| Formula | Space group | Functional | Formation enthalpy [eV atom⁻¹] |
|---|---|---|---|
| Si2CGe | #115 | DFT (r2SCAN) | 0.24 |
| Ag2In2SSe3 | C2 | DFT (r2SCAN) | -0.55 |